## amorphous InGaZnO₄ quenched at 270 K/ps, Zn atom (bonded to 4 O; 2.27 Å from the defect) at an O vacancy (charge +2; the missing O was bonded to 1 In and 2 Zn; nearest metals Zn at 1.9 Å, Zn at 2.3 Å, In at 2.4 Å, Zn at 3.3 Å and In at 3.3 Å)
r2SCAN results
remark: not checked against measurements; a learned potential made the glass; without the cell's charged background, about 0.2 eV higher per unit of positive charge; with the core hole its sign may differ
Zn 1s XPS binding energy shift (initial-state approximation) referenced to the mean of all Zn sites in the defect-free film: 0.77 eV
initial-state Zn 1s core-level binding energy shift relative to the same atom in the defect-free structure: 0.81 eV